First-principles data

Task: estimate the DFT (r2SCAN) result for a Zn atom (bonded to 4 O at 1.90 to 2.09 Å) in reduced-density amorphous InGaZnO4 (ρ = 4.75 g cm⁻³) (defect-free, quenched sample 2) (remark: such values missed their lab check; a learned potential made the glass).
Answer: quadrupole coupling C_Q of ⁶⁷Zn 22.6 MHz and field-gradient asymmetry η 0.78

Q: What does transition-state theory on rev-vdW-DF2//r2SCAN+rVV10 give for the reaction O-HfI3* + H2O → O-HfI2(OH)* + HI (co-reactant's ligand exchange; following O-H* + HfI4 → O-HfI3* + HI; the grafted Hf is bonded to one O and one OH of the surface) on α-cristobalite SiO2(101) terminated by 4.9 non-geminal single silanol groups per nm² (1.63 nm² cell) (remark: r2SCAN+rVV10 missed its lab check on barriers; the products lie above the transition state)?
A: The log10 of the rate constant of crossing the barrier in s⁻¹ (from the adsorbed state, 400 °C) is 7.4.

Q: What does DFT (r2SCAN) give for molybdenum [Im-3m] (in tension along [100], other stresses relaxed)?
A: The transverse strain (perpendicular to the load and to [010], at 1% tensile strain) is -0.2 %, the transverse strain (perpendicular to the load and to [010], at 2.5% tensile strain) is -0.6 %, the transverse strain (perpendicular to the load and to [010], at 5% tensile strain) is -1.2 %, the transverse strain (perpendicular to the load and to [010], at 7.5% tensile strain) is -1.8 %, the transverse strain (perpendicular to the load and to [010], at 10% tensile strain) is -2.4 % and the transverse strain (perpendicular to the load and to [010], at 12.5% tensile strain) is -3.2 %.

Task: estimate the r2SCAN+rVV10 result for layered hexagonal (held flat) AlN with Lu on 8.33% of the cation sites (clamped to the wurtzite phase's (0001) plane at +3% biaxial strain, one quasi-random Al44Lu4N48 cell) (remark: not checked against measurements).
Answer: energy relative to the wurtzite film 195.5 meV per formula unit

Q: What does r2SCAN-D4//ωB97X-D3(BJ) give for gas-phase negative ion formation via e⁻ + SiF2BrI → SiF2I⁻ + Br (remark: not checked against measurements)?
A: The thermochemical threshold energy at 0 K is 1.27 eV.

Task: estimate the DFT-PBEsol result for the band of the bend of OH bonded to two Sr and Ti (the higher in wavenumber of 2 such; 4 modes per cell) on hydroxylated tetragonal SrTiO3(001), SrO-ended, with 3.3 OH that bridge two Sr and 3.3 lattice OH per nm² (1.2 nm² cell) (remark: not checked against measurements; the real surface's full reconstruction is left out).
Answer: infrared intensity (per cell, field normal to the surface) 0.3 km/mol

Q: What does hybrid DFT (HSE06) give for H at an interstitial site near the interface between (0001)-oriented 4H-SiC and its Al2O3 overlayer (4.8 Å into the 4H-SiC from interface 2, the C face, (000-1), of 4H-SiC against Al2O3, bonded to 1 C + 1 Si at charge +1, bonded to 3 Si at charge -1) (remark: one site in one model; this method missed its lab check)?
A: The isotropic H-1 hyperfine coupling of the atom with the most spin (charge state 0) is 1036.8 MHz.

Q: What does HSE06-D3(BJ)//r2SCAN+rVV10 with a ωB97M-V cluster correction give for the etch step (*Si)GeBr3 + Br(g) → *Si• + GeBr4(g) (Br• breaking the last Ge-Si back bond, from the Ge side) on Si(111) with one H on each top Si atom (1.15 nm² cell) (remark: r2SCAN+rVV10 missed its lab check on barriers; a barrierless path may exist; semilocal DFT tends to lower or remove radicals' barriers; the saddle covers only a later part of the step; without the halogen atom's spin-orbit coupling)?
A: The transition-state energy (relative to the separated reactants) is 0.36 eV.

Task: estimate the optB88-vdW//r2SCAN+rVV10 result for the reaction RuCpEt(CO)2 → C9H9O2Ru* + H* (by C-H scission; RuCpEt(CO)2 = dicarbonyl(cyclopentadienyl)(ethyl)ruthenium) at a full inhibitor layer of aniline (bound by aniline → C6H6N* + ½ H2; 1.9 per nm²) on clean ruthenium (0001) surface (1.57 nm² cell) (remark: not checked against measurements).
Answer: reaction energy (from the separated reactants to the adsorbed products) -1.40 eV

Q: What does r2SCAN+rVV10 on rescaled r2SCAN geometries give for diffusion of interstitial O in dinickel silicide [Pnma] (remark: not checked against measurements)?
A: The migration barrier for diffusion along [010] (without zero-point energy) is 1.07 eV and the migration barrier for diffusion along [010] (with zero-point energy from r2SCAN) is 1.07 eV.

Q: What does rev-vdW-DF2//r2SCAN+rVV10 give for the etch step *HfF4 + HF(g) → *HfF4-F + H (on 1 O) (HF splitting its H-F bond) on F-covered amorphous HfO2 (6.7 F atoms/nm²) (at a site where one Hf atom starts bonded to O at 1.96, O at 2.03, O at 2.03, F at 2.16, F at 2.18, F at 2.25, F at 2.43 Å, 1.19 nm² cell) (remark: not checked against measurements; a barrierless path may exist; a higher saddle may lie on the way; one patch of a glass that a learned potential made; one site of one small amorphous model; the saddle covers only a later part of the step; the surface is metastable, as it has a lower form)?
A: The activation barrier (from the adsorbed state) is 0.39 eV and the transition-state energy (relative to the separated reactants) is -0.60 eV.

Q: What does r2SCAN+rVV10 on rev-vdW-DF2 geometries give for an ordered monolayer of the thiol C11H24OS (R-SH → RS* + ½ H2, R = 11-hydroxyundecyl) on bare TiN(100) (4.48 molecules per nm², 2 per cell) (remark: not checked against measurements)?
A: The reaction energy per molecule (from the uncoated surface and the gas, negative if favourable) is -2.33 eV and the work function of the uncoated surface is 2.78 eV.